Simulation summary

According to r²SCAN+rVV10, Eu4OBr6 in P63mc has a mean phonon frequency (Eu) of 86 cm-1, a mean phonon frequency (O) of 347 cm-1 and a mean phonon frequency (Br) of 100 cm-1.